{"compound": "ZrSnSi2O7", "space_group": "C2", "method": "r²SCAN", "electric field gradient Vzz at Zr [×10²¹ V/m²]": -7.91, "(Vxx − Vyy)/Vzz at the Zr site": 0.48, "modulus of the zirconium nuclear quadrupole coupling e²Qq/h [MHz]": 33.7, "highest nuclear quadrupole resonance frequency of zirconium [MHz]": 9.71, "electric field gradient Vzz at Sn [×10²¹ V/m²]": 14.8, "(Vxx − Vyy)/Vzz at the Sn site": 0.62}
{"compound": "Cl₆CuMoRb", "space_group": "No. 5", "method": "r²SCAN+U+rVV10", "electric field gradient Vzz at Rb [×10²¹ V/m²]": -3.69, "(Vxx − Vyy)/Vzz at the Rb site": 0.10, "modulus of the rubidium nuclear quadrupole coupling e²Qq/h [MHz]": 11.9, "highest nuclear quadrupole resonance frequency of rubidium [MHz]": 5.96, "electric field gradient Vzz at Cu [×10²¹ V/m²]": -16.7, "(Vxx − Vyy)/Vzz at the Cu site": 0.01}
{"compound": "AsBaCo₂Ge", "space_group": "No. 107", "method": "r²SCAN", "electric field gradient Vzz at As [×10²¹ V/m²]": 2.36, "(Vxx − Vyy)/Vzz at the As site": 0.34, "modulus of the arsenic nuclear quadrupole coupling e²Qq/h [MHz]": 17.8, "highest nuclear quadrupole resonance frequency of arsenic [MHz]": 9.05}
{"compound": "Hf2ZrTaN", "space_group": "P4/mmm", "method": "r²SCAN", "electric field gradient Vzz at N [×10²¹ V/m²]": 0.46, "(Vxx − Vyy)/Vzz at the N site": 0.00, "modulus of the nitrogen nuclear quadrupole coupling e²Qq/h [MHz]": 0.228, "highest nuclear quadrupole resonance frequency of nitrogen [MHz]": 0.171}